Sc3Zr2N4 (space group R-3m) by r²SCAN → volume 13.2 Å³ per atom
K5AlO4 (space group P21/c, no. 14) by r²SCAN → formation energy -1.88 eV per atom